DFT results

single F_Si defect 0.6 Å beneath the Si-terminated (111) surface of C54-TiSi2, axes a < b < c, F relaxes off the site by rev-vdW-DF2 (remark: the clean surface is partly reconstructed) => height of F above the clean surface's top atoms -0.30 Å, displacement of F from the lattice site 1.17 Å, distance from F to the nearest Ti 2.00 Å, Bader charge of F -0.77 e, largest displacement of a host atom 0.28 Å
F_Si in the topmost plane of tetragonal MoSi2(112) (Si termination), F relaxes off the site by rev-vdW-DF2 => height of F above the clean surface's top atoms 0.86 Å, displacement of F from the lattice site 2.11 Å, distance from F to the nearest Si 1.66 Å, Bader charge of F -0.87 e, largest displacement of a host atom 0.27 Å